[ωB97M-V/SMD//B3LYP-D4 with no outer waters] aqueous species Hf(C2O4)3(H2O)2²⁻, square antiprismatic, singlet, ligand bound by 6 carboxyl O; ligand, in any protonation state: oxalate: smallest Wiberg bond index for carboxy O atoms bound to Hf = 0.43, max WBI(Hf–O_carboxyl) = 0.48, lowest Hf–H2O bond order (Wiberg) = 0.32, max Wiberg BO for Hf–aqua bonds = 0.34